DFT results

Task: estimate the a collision-limit estimate on r2SCAN-D4//PBE0-D3(BJ) result for the gas-phase reaction ScCl2(OiPr) → ScCl2 + OiPr (remark: not checked against measurements).
Answer: log10 of an upper bound on the high-pressure rate constant in s⁻¹ at 200 °C -34.7, log10 of an upper bound on the high-pressure rate constant in s⁻¹ at 300 °C -25.4 and log10 of an upper bound on the high-pressure rate constant in s⁻¹ at 400 °C -18.9